Cr₂NRh [R3m, rhombohedral] / r2SCAN / average volume per atom: 11.1 Å³/atom